Computed values

LAK on r2SCAN geometries predicts that an O atom (bonded to 4 Ga at 1.89 to 2.11 Å) in amorphous Ga-Zn mixed oxide with a molar Ga-to-Zn ratio of 5:1 (defect-free, melt-quenched sample 2) (remark: such values missed their lab check; a learned potential made the glass) has a ¹⁷O quadrupole coupling constant (C_Q) of 2.67 MHz.
LAK on r2SCAN geometries predicts that an O atom (bonded to 3 In and 1 Zn at 2.01 to 2.20 Å) in amorphous multicomponent oxide with In, Ga and Zn cations in a mole ratio of 2:1:2 (defect-free, melt-quenched sample 2) (remark: such values missed their lab check; a learned potential made the glass) has a ¹⁷O quadrupole coupling constant (C_Q) of -0.72 MHz.
DFT (r2SCAN) predicts that an O atom (bonded to 1 In and 3 Ga; 3.90 Å from the defect) at an O vacancy (charge 0; the missing O was bonded to 3 In and 1 Ga; nearest metals In at 1.7 Å, In at 2.0 Å, Ga at 2.2 Å, In at 2.7 Å and Ga at 3.3 Å) in amorphous In-Ga oxide (In:Ga = 2:1) (remark: such values missed their lab check; a learned potential made the glass; includes a lasting rearrangement of the glass) has a ¹⁷O quadrupole coupling constant (C_Q) of -2.34 MHz and an EFG tensor asymmetry of 0.85.
HSE06 on r2SCAN geometries predicts that an O atom (bonded to 3 In; 3.19 Å from the defect) at an O vacancy holding one H (charge +1; as H on metal; the missing O was bonded to 2 In and 1 Ga; nearest metals Ga at 1.8 Å, In at 2.3 Å, In at 2.7 Å, Zn at 3.2 Å and In at 3.5 Å) in low-density non-crystalline InGaZnO<sub>4</sub> (mass density 4.75 g/cm³) (remark: such values missed their lab check; a learned potential made the glass) has a ¹⁷O quadrupole coupling constant (C_Q) of 4.58 MHz.
LAK on r2SCAN geometries gives an O atom (bonded to 3 Ga; 3.75 Å from the defect) at interstitial H (charge +1; as a hydroxyl; nearest metals Zn at 2.2 Å, Zn at 2.4 Å, Zn at 2.5 Å, Ga at 2.7 Å and Zn at 2.9 Å) in amorphous Ga-Zn oxide (Ga:Zn = 2:1) (remark: such values missed their lab check; a learned potential made the glass) a ¹⁷O quadrupole coupling constant (C_Q) of 5.19 MHz.
HSE06 on r2SCAN geometries predicts that an O atom (bonded to 2 In and 2 Zn; 3.04 Å from the defect) at an O vacancy (charge 0; the missing O was bonded to 3 In and 1 Zn; nearest metals In at 1.5 Å, Zn at 1.8 Å, In at 2.3 Å, In at 2.9 Å and Zn at 3.3 Å) in amorphous multicomponent oxide with In, Ga and Zn cations in a mole ratio of 5:1:6 (remark: such values missed their lab check; a learned potential made the glass) has a ¹⁷O quadrupole coupling constant (C_Q) of -2.01 MHz.
HSE06 on r2SCAN geometries predicts that an O atom (bonded to 1 In, 1 Ga and 2 Zn; 3.60 Å from the defect) at an O vacancy (charge 0; the missing O was bonded to 1 In, 2 Ga and 1 Zn; nearest metals In at 1.7 Å, Ga at 2.0 Å, Zn at 2.1 Å, Ga at 2.2 Å and In at 3.7 Å) in amorphous multicomponent oxide with In, Ga and Zn cations in a mole ratio of 3:1:2 (remark: such values missed their lab check; a learned potential made the glass; it may ionize in a larger cell) has a ¹⁷O quadrupole coupling constant (C_Q) of -2.44 MHz.
DFT (r2SCAN) predicts that an O atom (bonded to 3 In; 1.89 Å from the defect) at an O vacancy (charge +2; the missing O was bonded to 4 In; nearest metals In at 2.0 Å, In at 2.1 Å, In at 2.3 Å, In at 2.6 Å and In at 3.4 Å) in amorphous In-Zn mixed oxide with a molar In-to-Zn ratio of 2:1 (remark: such values missed their lab check; a learned potential made the glass) has a ¹⁷O quadrupole coupling constant (C_Q) of 5.47 MHz and an EFG tensor asymmetry of 0.23.
DFT (r2SCAN) predicts that an O atom (bonded to 2 In and 1 Ga; to 2 In, 1 Ga and 1 Zn without the defect; 3.13 Å from the defect) at an O vacancy (charge +2; the missing O was bonded to 3 In; nearest metals In at 2.4 Å, In at 2.6 Å, In at 2.9 Å, In at 2.9 Å and Zn at 3.2 Å) in amorphous multicomponent oxide with In, Ga and Zn cations in a mole ratio of 10:1:1 (remark: such values missed their lab check; a learned potential made the glass; the sign means little, as η is near 1) has a ¹⁷O quadrupole coupling constant (C_Q) of 4.50 MHz and an EFG tensor asymmetry of 0.94.
DFT (r2SCAN) gives an O atom (bonded to 4 In at 2.06 to 2.36 Å) in amorphous In-Zn mixed oxide with a molar In-to-Zn ratio of 5:1 (defect-free, melt-quenched sample 2) (remark: such values missed their lab check; a learned potential made the glass) a ¹⁷O quadrupole coupling constant (C_Q) of -2.41 MHz and an EFG tensor asymmetry of 0.63.
DFT (r2SCAN) predicts that an O atom (bonded to 4 Zn; 3.48 Å from the defect) at an O vacancy holding one H (charge +1; as H on metal; the missing O was bonded to 4 Zn; nearest metals Zn at 1.9 Å, Zn at 2.0 Å, Zn at 2.0 Å, Zn at 2.8 Å and Zn at 3.1 Å) in amorphous In-Zn mixed oxide with a molar In-to-Zn ratio of 1:5 (remark: such values missed their lab check; a learned potential made the glass) has a ¹⁷O quadrupole coupling constant (C_Q) of 1.31 MHz and an EFG tensor asymmetry of 0.39.
DFT (r2SCAN) predicts that an O atom (bonded to 3 In and 1 Ga at 1.88 to 2.41 Å) in amorphous multicomponent oxide with In, Ga and Zn cations in a mole ratio of 4:1:1 (defect-free, melt-quenched sample 1) (remark: such values missed their lab check; a learned potential made the glass) has a ¹⁷O quadrupole coupling constant (C_Q) of -3.37 MHz and an EFG tensor asymmetry of 0.84.
HSE06 on r2SCAN geometries gives an O atom (bonded to 2 In and 2 Zn; 2.71 Å from the defect) at an O vacancy holding two H (charge 0; as two H on metals; the missing O was bonded to 2 In and 2 Zn; nearest metals Zn at 1.9 Å, Zn at 2.3 Å, In at 2.4 Å, In at 2.6 Å and Zn at 2.7 Å) in amorphous In-Zn mixed oxide with a molar In-to-Zn ratio of 1:3 (remark: such values missed their lab check; a learned potential made the glass; includes a lasting rearrangement of the glass) a ¹⁷O quadrupole coupling constant (C_Q) of -3.76 MHz.
HSE06 on r2SCAN geometries predicts that an O atom (bonded to 1 In, 1 Ga and 1 Zn; to 2 In, 1 Ga and 1 Zn without the defect; 2.63 Å from the defect) at an O vacancy holding one H (charge -1; as H on metal; the missing O was bonded to 2 In, 1 Ga and 1 Zn; nearest metals In at 2.1 Å, Zn at 2.1 Å, Ga at 2.1 Å, In at 2.2 Å and Zn at 3.3 Å) in amorphous multicomponent oxide with In, Ga and Zn cations in a mole ratio of 2:1:3 (remark: such values missed their lab check; a learned potential made the glass; metals trap two of the electrons, and in HSE06 such forms are almost never as stable as charge +1; includes a lasting rearrangement of the glass; the sign means little, as η is near 1) has a ¹⁷O quadrupole coupling constant (C_Q) of 3.02 MHz.
HSE06 on r2SCAN geometries predicts that an O atom (bonded to 2 In and 1 Ga; 3.40 Å from the defect) at an O vacancy (charge +2; the missing O was bonded to 2 In and 1 Zn; nearest metals In at 2.5 Å, In at 2.5 Å, Zn at 2.6 Å, Ga at 2.7 Å and Ga at 3.4 Å) in amorphous multicomponent oxide with In, Ga and Zn cations in a mole ratio of 2:1:1 (remark: such values missed their lab check; a learned potential made the glass) has a ¹⁷O quadrupole coupling constant (C_Q) of 5.76 MHz.
DFT (r2SCAN) gives an O atom (bonded to 1 In, 1 Ga and 2 Zn; 3.90 Å from the defect) at an O vacancy holding two H (charge 0; as two H on metals; the missing O was bonded to 2 Ga and 1 Zn; nearest metals Zn at 1.9 Å, Ga at 1.9 Å, Ga at 2.1 Å, Ga at 3.0 Å and Ga at 3.1 Å) in amorphous multicomponent oxide with In, Ga and Zn cations in a mole ratio of 1:1:4 (remark: such values missed their lab check; a learned potential made the glass; includes a lasting rearrangement of the glass) a ¹⁷O quadrupole coupling constant (C_Q) of -1.52 MHz and an EFG tensor asymmetry of 0.39.